First-principles data

Calculations on the reaction BuPO3H2 → C4H10O3P* + H* (by C-H scission; BuPO3H2 = butylphosphonic acid) on bare C54-TiSi2(001) (1.57 nm² cell) with r2SCAN+rVV10 (remark: other bonds change too; the slab has a lower form) yield a d$_{TS}$(C–H) of the bond cleaved in the reaction of 1.59 angstrom and a TS imaginary frequency (lower bound) of 915 cm⁻¹.
Calculations on cleavage of the Hf(SiH$_{3}$)Cl$_{2}$–Cl bond in gas-phase Hf(SiH$_{3}$)Cl$_{3}$ with ωB97M-V//ωB97X-D3(BJ) (remark: not checked against measurements) yield a BDE(0 K) of 5.44 eV.
With scalar-relativistic ωB97M-V, we obtain for a single gas-phase pair of neutral B and Mg atoms (pair energy minus the sum of the isolated-atom energies, lowest state found) (remark: not checked against measurements) a two-body interaction energy at 0.3 Å separation of 691.5 eV, a two-body interaction energy at 0.35 Å separation of 496.9 eV, a two-body interaction energy at 0.4 Å separation of 360.9 eV, a two-body interaction energy at 0.45 Å separation of 265.0 eV, a two-body interaction energy at 0.5 Å separation of 197.1 eV and a two-body interaction energy at 0.6 Å separation of 114.1 eV.
With r²SCAN, we obtain for interstitial F in amorphous In-Ga-Zn oxide (In:Ga:Zn = 5:1:3) (at a site where it rests at charge -1 as a fluoride ion, with F bonded to In at 2.16 Å, In at 2.23 Å, Zn at 2.30 Å, Fermi level at the conduction band minimum, against ½F2) (remark: a learned potential made the glass; not checked against measurements; one site in one model) an E$_{f}$ (q = -1) of -3.20 eV.
Calculations on an N vacancy in a stack of monoclinic HfO2(001) between TaN(001) electrodes (4.2 Å inside the electrode from interface 1, at a site bonded to 6 Ta, 7.5×10¹³ per cm²) with r²SCAN (remark: one site in one model; only its sign was checked against measurements) yield a Δφ$_{bn}$ (positive if EWF rises) of -0.02 eV.
Calculations on a single gas-phase pair of neutral Ar and Hf atoms (lowest electronic state identified) with scalar-relativistic r2SCAN yield a HOMO energy at 0.3 Å of -3.49 eV, a HOMO energy at 0.35 Å of -3.50 eV, a HOMO energy at 0.4 Å of -3.19 eV, a HOMO energy at 0.45 Å of -3.93 eV, a HOMO energy at 0.5 Å of -3.89 eV and a HOMO energy at 0.6 Å of -3.90 eV.
Calculations on an O vacancy in the near-interface region of crystalline monoclinic HfO$_{2}$(001) on amorphous SiO$_{2}$ (3.5 Å into the monoclinic HfO2 from interface 2, at a site bonded to 3 Hf, Fermi level at the VBM of monoclinic HfO2, against O2 molecules) with HSE06 (remark: one site in one model; a nearby site is lower; a lower state of another sort isn't counted; not checked against measurements) yield an E$_{f}$ (q = +1) of 2.41 eV.
Calculations on the reaction [C4H12NSi]H* + MoCl5 → [C4H12NSi]MoCl4* + HCl at a full inhibitor layer of bis(dimethylamino)dimethylsilane (bound by SiMe2(NMe2)2 + 2 H* → SiC4H13N* + C2H7N; 2.0 per nm²) on amorphous WO$_{3}$ surface bearing 4.1 OH groups per square nanometer, a model of the native oxide on W metal (10 Pa gas pressure, 1.46 nm² cell) with transition-state theory on optB88-vdW//r2SCAN+rVV10 (remark: not checked against measurements; one patch of a glass that a learned potential made; other bonds change too; the reference layer relaxed to a lower form; with estimated vibrations) yield an Arrhenius activation energy referenced to the adsorbed state at 400 °C of 0.29 eV, a base-10 logarithm of the unimolecular rate constant from the adsorbed state in s⁻¹ at 400 °C of 10.5 and a log10 of the reactive sticking probability at 400 °C of -0.9.
Calculations on the gas-phase reaction Zn(C2H5)Cl → ZnCl + C2H5 with a collision-limit estimate on ωB97M-V//PBE0-D3(BJ) with Lindemann falloff (remark: not checked against measurements) yield a log10 of an upper bound on the rate constant in s⁻¹ at 300 °C, in 100 Pa of N$_{2}$ of -8.3.
Calculations on a Si dangling bond (backed by three N) near the interface of Si3N4 on the polar faces of GaN (1.0 Å into the amorphous Si3N4 from interface 2, the N face, (000-1), of GaN against Si3N4, total charge 0, reaction: Si• + HF → Si-F + H) with r2SCAN+rVV10 (remark: one path at one site in one model; the released atom ends up bonded, not free; not checked against measurements) yield an E$_{TS}$ − E$_{IS}$ of 0.27 eV.
Calculations on an O atom (bonded to 1 Ga and 2 Zn at 1.84 to 1.96 Å) in amorphous Ga-Zn-O with Ga:Zn = 1:2 (no defects, quench #2) with HSE06 on r2SCAN geometries (remark: such values missed their lab check; a learned potential made the glass) yield a ¹⁷O NMR quadrupolar coupling parameter C_Q of 2.91 MHz.
Calculations on the reaction Hf(NEtMe)4 → C12H31HfN4* + H* (by C-H scission; Hf(NEtMe)4 = tetrakis(ethylmethylamido)hafnium) at a full inhibitor layer of butanal (bound by butanal → C4H7O* + ½ H2; 3.8 per nm²) on Ru (0001), bare (1.57 nm² periodic slab model) with r2SCAN+rVV10 (remark: not checked against measurements; the inhibitors move aside, over an unknown barrier) yield a reaction energy from the separated reactants to the adsorbed products of 0.13 eV.